{"compound": "interstitial Ge atom close to the interface of HfO2/SiO2 with Si0.75Ge0.25(001) pseudomorphically strained to Si", "system": "0.3 Å into the Si0.75Ge0.25 from interface 4, the lower (001) face of Si0.75Ge0.25 against SiO2, bonded to 3 Ge + 2 Si at charge +2, bonded to 1 Ge + 1 H + 1 Si at charge -1", "method": "HSE06", "remark": "one site in one model; one charge is only metastable; this method missed its lab check; includes rebonding", "vertical transition level relative to the valence band maximum of Si0.75Ge0.25, q = +2 → +1 [eV]": 0.14, "structural relaxation energy after vertical charging, q = +2 to q = +1 [eV]": 0.17, "mass-weighted distortion ΔQ (+2/+1) [amu^½ Å]": 6.6}